crystal	space group	functional	remark	enthalpy of mixing ΔH_mix from the F-43m end members HgS and PbS [meV per atom]
HgPbS2 (mercury lead sulfide)	P-4m2	HSE06	doubtful: the cell and its end members may not have kept one structure	34.55